First-principles data

a-In–Ga–Zn–O with cation ratio In:Ga:Zn = 5:1:3, O atom (bonded to 2 In and 1 Zn at 1.91 to 2.09 Å), defect-free, quenched sample 4 by r2SCAN with semicore states (remark: such values missed their lab check; a learned potential made the glass) → ¹⁷O quadrupolar coupling constant C_Q 4.13 MHz
IrAl (space group Pm-3m), randomly placed Cu atoms on Al sites, 2.8 per 100 lattice sites, or 6% of the Al sites by DFT-PBEsol → RMS atomic displacement from lattice sites 0.02 Å, largest principal strain against the perfect crystal at equal volume (in any cell, uncertain by up to 2 points) 0.1 %
amorphous SiO$_{2}$ with a surface OH density of 4.1 nm⁻², surface O atom (bonded to Si, and to C of the adsorbate; 2.2 Å below the adsorbate-free surface's top heavy atom) beside reacted C2H4 (inserted into a surface Si-O bond), coverage 0.69 per nm² by r2SCAN ΔSCF on r2SCAN+rVV10 geometries (remark: its lab check passed, but had no case like this; one small patch, and a learned potential made the glass; the surface is metastable, as it has a lower form; other products may be lower) → O 1s XPS binding energy referred to the vacuum level of the surface before adsorption and calibrated to a single measured peak 538.09 eV, O 1s chemical shift referenced to the substrate's own O 1s line -0.11 eV, O 1s BE shift from the substrate line (initial-state part only) -0.01 eV, O 1s XPS shift due to final-state effects, measured from the substrate's own peak -0.10 eV
Si, Ni$_{\mathrm{Si}}$, net spin 1 μB at charge -1 and 2 μB at charge -2 by HISS + one-dimensional multiphonon theory with HSE06 coupling (remark: the spin is unsure; the carrier changes its orbital on the way; such values missed their lab check badly, and real capture can be far faster) → σ$_{n}$ (direct multiphonon, 300 K, q = -1) 1.4e-17 cm²
an interstitial O2 molecule in amorphous Ga-Zn oxide (Ga:Zn = 1:1), at a site beside a void where it rests at charge 0 as a triplet O2 molecule, with O bonded to no metal, and O bonded to Zn at 2.39 Å, Fermi level at the conduction band minimum, against O2 gas by HISS (remark: a learned potential made the glass; not checked against measurements, and a related check on crystals missed; without dispersion; one site in one model) → ΔE$_{f}$ (charge 0) 0.61 eV, ΔE$_{f}$ (charge -1) -1.03 eV, ΔE$_{f}$ (charge -2) -1.96 eV
Sb (space group Pm$\bar{3}$m), r2SCAN structure by r2SCAN with spin–orbit coupling + Boltzmann transport with a constant mean free path (remark: the same calculation in r2SCAN missed its lab check; without dispersion, so weakly bound layers or chains may lie too far apart; the lattice has imaginary phonons at 295 K in one or more functionals) → Hall carrier concentration n$_{H}$ at 295 K (from the magnitude of the mean R$_{H}$) 40.9 ×10²² cm⁻³, μ$_{H}$(295 K) per nm of mean free path 0.205 cm²/Vs
gas-phase reaction Zn(OMe)2 → ZnH(OMe) + HCHO by PBE0-D3(BJ) (remark: not checked against measurements) → ΔH(298 K) of reaction 106.3 kJ/mol, ΔS(298 K, 1 bar) for the reaction 147 J/(mol K)
near-interfacial V_O defect with one F atom added, a-Al$_{2}$O$_{3}$ on a-InGaZnO$_{4}$, 6.4 Å into the amorphous InGaZnO4 from interface 1 by DFT-HSE06 (remark: one site in one model; the defect moves or rebonds away from this site; a lower structure may be missing; not checked against measurements) → E$_{B}$, positive when bound, relative to interstitial F 6.3 Å deep in amorphous InGaZnO$_{4}$, E$_{F}$ = E$_{VBM}$ of amorphous InGaZnO$_{4}$ -2.14 eV, F binding energy relative to interstitial F 6.3 Å into a-InGaZnO$_{4}$, positive if bound, E$_{F}$ at midgap of a-InGaZnO$_{4}$ 0.48 eV
baddeleyite-type HfO$_{2}$, B$_{\mathrm{i}}$, charge +1, atom: O with 1 B at 1.41 Å and 3 Hf at 2.15 to 2.30 Å, 1.4 Å from the defect by r2SCAN ΔSCF (remark: such values missed their lab check) → oxygen 1s core-electron binding energy minus its value at the same site in the defect-free lattice 2.06 eV, O 1s core-level binding energy shift relative to the average over O sites in the perfect crystal 1.82 eV, initial-state contribution to the O 1s core-level shift relative to the same site in the perfect crystal 1.72 eV, core-hole screening component of the oxygen 1s XPS chemical shift vs. the same crystallographic site in the defect-free crystal 0.34 eV
Ir$_{3}$La$_{7}$ (space group P6$_{3}$mc), r2SCAN structure by DFT-PBEsol → areal ballistic conductance for transport normal to the (0001) plane 0.316 ×10¹⁵ S/m², areal ballistic conductance for transport normal to the (10$\bar{1}$0) plane 0.232 ×10¹⁵ S/m², areal ballistic conductance for transport normal to the (11$\bar{2}$0) plane 0.233 ×10¹⁵ S/m², areal ballistic conductance for transport normal to the (10$\bar{1}$1) plane 0.299 ×10¹⁵ S/m²
the second transition state in the aqueous oxidation of the Ge-H bond of GeF3-H by HO2⁻, 3 further explicit waters, etchant at 1 mol/L, multistep oxidation; at this point: 4 H transfers by B3LYP-D4/C-PCM → r(Ge–H_leaving) 1.523 Å, imaginary frequency (absolute value) 513 cm-1
gas-phase reaction cyclo[CH2CHCHCH2CHCHCHCH] → cyclo[CH2CHCHCHCHCHCHCH] + H by r2SCAN+rVV10//PBE0-D3(BJ) → enthalpy change for the reaction at 298 K 274.4 kJ/mol
WSe$_{2}$/MoSe$_{2}$/WSe$_{2}$ van der Waals heterostructure with the bottom-to-top stacking sequence AbA/BcB/CbC, sites lettered from the bottom, anions in capitals, strained to a common lattice by HSE06 on r2SCAN+rVV10 geometries (remark: not checked against measurements) → calculated E$_{g}$ 1.61 eV
NiMgGe (space group Pnma) by DFT-r2SCAN (remark: not checked against measurements) → Fermi surface area (both spin channels included) 21.8 Å⁻², ⟨v$_{F}$⟩ 6.09 ×10⁵ m/s, g(E$_{F}$), electronic density of states per atom at the Fermi level 0.385 states/(eV atom)
F on O's site in amorphous In2O3, at an O site originally bonded to In at 2.05 Å, In at 2.11 Å, In at 2.20 Å, In at 2.23 Å by DFT-HSE06 (remark: a learned potential made the glass; not checked against measurements; one site in one model; the ion has left its site, so it's more like an interstitial near a neutral vacancy) → (1+/1-) level's depth below the conduction band minimum -1.16 eV
gaseous CrO2F2, name: difluorodioxochromium by ωB97M-V//ωB97X-D3(BJ) → ΔE$_{relax}$ (anion, neutral geometry → anion geometry) -0.61 eV
CaPtAs (space group I41md), r2SCAN structure by LAK + Boltzmann transport with a constant mean free path (remark: the same calculation in r2SCAN missed its lab check; so anisotropic that a polycrystal's value can lie far from the mean) → Hall carrier concentration n$_{H}$ at 295 K (from the magnitude of the mean R$_{H}$) 1.72 ×10²² cm⁻³, μ$_{H}$(295 K) per nm of mean free path 1.49 cm²/Vs
N on O's site in amorphous InGaZnO4 of low density (4.75 g/cm³), at an O site originally bonded to Ga at 1.83 Å, Zn at 2.00 Å, In at 2.06 Å by HSE06 (relaxed in HSE06) (remark: a learned potential made the glass; not checked against measurements, and a related check on crystals missed; one site in one model) → ΔE$_{rxn}$ of O vacancy filling (½N$_{2}$ reference, charge 0 → -1, E$_{F}$ = E$_{C}$, negative when favored) 0.08 eV, ΔE$_{rxn}$ of O vacancy filling (½N$_{2}$ reference, charge +2 → -1, E$_{F}$ = E$_{C}$, negative when favored) -0.78 eV
gas-phase protolysis MoH2Cp2 + CH3OH → MoH2(CH3O)Cp + CpH by transition-state theory with Eckart tunneling on PW6B95-D3(BJ)//ωB97X-D3(BJ) (remark: the same calculation in ωB97M-V missed its lab check on rates) → base-10 logarithm of the limiting high-pressure rate constant k$_{∞}$ in cm³ molecule⁻¹ s⁻¹ at 100 °C -38.5, base-10 logarithm of the limiting high-pressure rate constant k$_{∞}$ in cm³ molecule⁻¹ s⁻¹ at 200 °C -33.4, base-10 logarithm of the limiting high-pressure rate constant k$_{∞}$ in cm³ molecule⁻¹ s⁻¹ at 300 °C -30.1, base-10 logarithm of the limiting high-pressure rate constant k$_{∞}$ in cm³ molecule⁻¹ s⁻¹ at 400 °C -27.7
antiperovskite Ti3InC (space group Pm-3m), r2SCAN structure by LAK → ⟨v$_{F}$⟩ 2.93 ×10⁵ m/s
reaction Ru(chd)(CO)3(g) + SiCl4(g) + H2(g) → RuSi(s) + C6H6(g) + 3 CO(g) + 4 HCl(g), chd: 1,3-cyclohexadiene by CCSD(T) with measured sublimation enthalpies and rev-vdW-DF2's formation energy of the solid → change in enthalpy on reaction, ΔH, at 298 K 3.24 eV
third intermediate in the aqueous cleavage of the Si-Si bond of SiH-Si at a corner of a ten-atom cage cut from silicon and capped with H, as on a (111) face (a cluster model of silicon) by F⁻, 3 further explicit waters, etchant at 1 mol/L, associative path; at this point: with the bond broken and a new group on the center by B3LYP-D4/C-PCM → length of the Si–Si bond to the leaving group 4.398 Å
single manganese solute atom on a substitutional site 4.4 Å below the (110) surface of tungsten by RPBE on rescaled rev-vdW-DF2 geometries (remark: the same calculation in rev-vdW-DF2 missed its lab check on pure metals) → substitution energy relative to an isolated Mn atom and bulk W -2.71 eV
the gas-phase dissociation RhCp(CO)(PF3) → RhCp(CO) + PF3 by r2SCAN-D4//ωB97X-D3(BJ) (remark: not checked against measurements; a ground state's spin is unsure) → BDE at 0 K 2.58 eV